DFT results

We ran r2SCAN on a single N-for-O substitution in a low-density model of amorphous InGaZnO4 at 5.24 g/cm³ (at the oxygen site bound to zinc at 2.02 and 2.04 Å and to indium at 2.22 and 2.23 Å prior to defect formation) (remark: a learned potential made the glass; not checked against measurements, and a related check on crystals missed; the RPA puts such levels lower in energy; one site in one model; includes a lasting rearrangement of the glass) and found that its transition level below conduction band (+1/-1) is 0.80 eV.